DFT results

V_O centre in the near-interface region of the SiO₂/4H-SiC(112̄0) system, distance to interface 2 = 4.7 Å, in a-SiO₂, Si coordination number 2 by TASK (remark: one site in one model; one charge is only metastable; the same calculation in HSE06 missed its lab check) → transition level above valence band of 4H-SiC (+1/0) -0.54 eV